Relaxed structures from a DFT study of these cases:
- HfCl4 adsorbed on a full inhibitor layer of (dimethylamino)trimethylsilane (bound by SiMe3(NMe2) + H* → SiC3H9* + C2H7N; 2.3 per nm²) on hydroxylated rutile SnO2(110), with 4.7 terminal OH and 4.7 bridging OH per nm²
- the reaction O-[C3H9Si]* + HfCl4 → O-HfCl3* + [C3H9Si]Cl at a full inhibitor layer of (dimethylamino)trimethylsilane (bound by SiMe3(NMe2) + H* → SiC3H9* + C2H7N; 2.3 per nm²) on hydroxylated rutile SnO2(110), with 4.7 terminal OH and 4.7 bridging OH per nm²
- the reaction O-H* + HfCl4 → O-HfCl3* + HCl at a full inhibitor layer of (dimethylamino)trimethylsilane (bound by SiMe3(NMe2) + H* → SiC3H9* + C2H7N; 2.3 per nm²) on hydroxylated rutile SnO2(110), with 4.7 terminal OH and 4.7 bridging OH per nm²
- HfCl4 adsorbed on a full inhibitor layer of (dimethylamino)trimethylsilane (bound by SiMe3(NMe2) + H* → SiC3H9* + C2H7N; 2.3 per nm²), less one molecule per cell, on hydroxylated rutile SnO2(110), with 4.7 terminal OH and 4.7 bridging OH per nm²
- the reaction O-H* + HfCl4 → O-HfCl3* + HCl at a full inhibitor layer of (dimethylamino)trimethylsilane (bound by SiMe3(NMe2) + H* → SiC3H9* + C2H7N; 2.3 per nm²), less one molecule per cell, on hydroxylated rutile SnO2(110), with 4.7 terminal OH and 4.7 bridging OH per nm²
- the reaction O-[C3H9Si]* + HfCl4 → O-HfCl3* + [C3H9Si]Cl at a full inhibitor layer of (dimethylamino)trimethylsilane (bound by SiMe3(NMe2) + H* → SiC3H9* + C2H7N; 2.3 per nm²), less one molecule per cell, on hydroxylated rutile SnO2(110), with 4.7 terminal OH and 4.7 bridging OH per nm²

They can include metastable forms and reference structures, such as a clean host or a free molecule. Learned potentials proposed many of the starting structures, and made any amorphous part.

A slab (C3Cl3H31HfO108SiSn48), relaxed in r2SCAN+rVV10 with the first 90 atoms held:
195
Lattice="11.7086 0 0 4.0184 10.9974 0 0 0 32.5" pbc="T T F"
H 0.828 0.143 6.004
H 3.453 1.976 6.006
H 6.062 3.806 6
H 8.692 5.643 6.003
H 11.317 7.475 6.007
H 13.927 9.304 6.001
O 2.922 1.295 6.444
O 5.537 3.125 6.444
O 8.164 4.962 6.444
O 10.786 6.794 6.445
O 13.402 8.622 6.445
O 4.319 10.459 6.444
H 6.565 1.755 6.693
H 9.187 3.588 6.692
H 11.807 5.422 6.694
H 2.718 7.256 6.695
H 5.341 9.089 6.694
H 7.963 10.921 6.693
O 7.095 1.01 7.107
O 9.716 2.843 7.107
O 12.337 4.676 7.109
O 3.249 6.51 7.108
O 5.871 8.343 7.108
O 8.492 10.176 7.108
O 9.669 0.12 8.24
O 12.29 1.953 8.241
O 3.202 3.786 8.242
O 5.824 5.619 8.24
O 8.445 7.452 8.241
O 11.066 9.284 8.242
Sn 2.659 1.777 8.392
Sn 5.279 3.61 8.392
Sn 7.901 5.443 8.391
Sn 10.522 7.275 8.392
Sn 13.143 9.109 8.392
Sn 4.056 10.942 8.392
Sn 8.5 1.793 8.464
Sn 11.122 3.626 8.466
Sn 2.034 5.459 8.466
Sn 4.655 7.292 8.465
Sn 7.277 9.125 8.466
Sn 9.898 10.958 8.466
O 4.719 1.633 8.638
O 7.339 3.466 8.635
O 9.961 5.299 8.638
O 12.582 7.132 8.639
O 3.494 8.965 8.635
O 6.116 10.798 8.637
O 7.262 0.776 9.745
O 9.883 2.609 9.745
O 12.504 4.442 9.746
O 3.417 6.274 9.745
O 6.038 8.107 9.745
O 8.659 9.94 9.746
O 11.658 0.071 10.449
O 2.571 1.904 10.45
O 5.192 3.738 10.449
O 7.813 5.571 10.449
O 10.434 7.403 10.45
O 13.055 9.236 10.45
Sn 1.314 0.911 11.747
O 5.114 1.058 11.712
Sn 3.936 2.744 11.747
O 7.735 2.891 11.712
Sn 6.556 4.577 11.747
O 10.356 4.724 11.713
Sn 9.178 6.41 11.747
O 12.977 6.557 11.713
Sn 11.799 8.243 11.747
O 3.89 8.39 11.713
Sn 14.42 10.076 11.748
O 6.511 10.223 11.714
Sn 7.173 0.905 11.802
Sn 9.794 2.737 11.802
Sn 12.415 4.57 11.802
Sn 3.328 6.403 11.802
Sn 5.949 8.236 11.802
Sn 8.57 10.069 11.803
O 9.226 0.759 11.857
O 11.847 2.592 11.857
O 2.76 4.425 11.858
O 5.381 6.258 11.858
O 8.002 8.091 11.858
O 10.623 9.924 11.857
O 2.657 1.782 13.054
O 5.278 3.615 13.054
O 7.899 5.448 13.054
O 10.52 7.281 13.055
O 13.141 9.114 13.055
O 4.054 10.947 13.054
O 9.743 2.801 13.845
O 12.365 4.638 13.841
O 3.286 6.472 13.843
O 7.123 0.963 13.854
O 5.911 8.303 13.851
O 8.528 10.133 13.856
Sn 11.697 0.015 15.098
O 9.642 0.164 15.057
Sn 2.612 1.846 15.1
O 12.263 1.995 15.052
Sn 5.233 3.68 15.097
Sn 11.082 3.673 15.144
O 3.178 3.828 15.052
Sn 7.85 5.514 15.1
Sn 13.714 5.511 15.136
O 5.796 5.663 15.057
Sn 10.473 7.349 15.101
O 8.42 7.49 15.065
Sn 13.096 9.181 15.099
O 11.043 9.328 15.064
Sn 5.842 0.009 15.182
O 4.668 1.696 15.18
Sn 8.463 1.843 15.155
O 7.29 3.531 15.177
O 9.91 5.362 15.188
O 12.531 7.194 15.184
Sn 4.624 7.348 15.154
O 3.443 9.028 15.171
Sn 7.25 9.178 15.17
O 6.064 10.86 15.187
O 12.448 4.526 16.425
O 3.346 6.367 16.446
O 7.2 0.886 16.467
O 9.817 2.704 16.455
O 5.973 8.196 16.456
O 8.605 10.01 16.479
O 11.619 0.115 17.152
O 2.541 1.947 17.152
O 5.174 3.778 17.15
O 7.772 5.606 17.162
O 10.402 7.455 17.163
O 13.029 9.283 17.155
O 5.043 1.098 18.28
O 7.721 2.973 18.349
O 10.338 4.802 18.313
O 12.906 6.595 18.341
O 3.835 8.45 18.267
O 6.492 10.288 18.327
Sn 1.289 0.937 18.422
Sn 3.915 2.782 18.428
Sn 6.514 4.621 18.449
Sn 9.139 6.453 18.419
Sn 11.772 8.294 18.433
Sn 14.385 10.124 18.444
Sn 7.12 0.986 18.53
Sn 9.76 2.801 18.521
Sn 12.387 4.608 18.46
Sn 3.275 6.472 18.505
Sn 5.889 8.307 18.514
O 11.824 2.614 18.58
O 2.75 4.467 18.582
O 5.346 6.288 18.642
O 7.945 8.102 18.625
O 10.633 9.976 18.602
Sn 8.539 10.116 18.578
O 9.201 0.802 18.652
O 2.644 1.795 19.746
O 5.3 3.571 19.793
O 7.907 5.443 19.81
O 10.45 7.357 19.758
O 13.168 9.062 19.799
O 4.073 10.917 19.789
H 5.838 2.805 20.199
H 13.673 8.311 20.223
H 4.579 10.171 20.23
H 8.393 4.743 20.295
O 6.77 1.482 20.447
O 5.434 8.668 20.446
O 9.753 3.244 20.489
O 12.305 4.693 20.513
O 2.871 6.808 20.461
O 8.481 10.329 20.532
H 2.302 2.132 20.603
H 10.651 6.96 20.633
H 6.18 0.813 20.826
H 13.009 5.282 20.84
H 3.677 7.05 20.939
H 6.224 8.761 20.992
H 11.128 9.075 21.644
H 7.969 7.49 21.732
Hf 10.916 3.701 21.907
Si 8.781 9.858 22.078
Cl 1.094 2.258 22.341
C 10.619 9.692 22.385
H 11.122 10.662 22.398
C 7.902 8.26 22.506
Cl 10.575 6.005 22.558
H 6.847 8.424 22.75
H 4.511 1.182 22.923
H 3.011 0.276 23.121
C 4.099 0.203 23.186
H 8.348 7.835 23.409
H 10.786 9.234 23.363
Cl 9.695 2.872 23.737
H 4.357 0.009 24.23
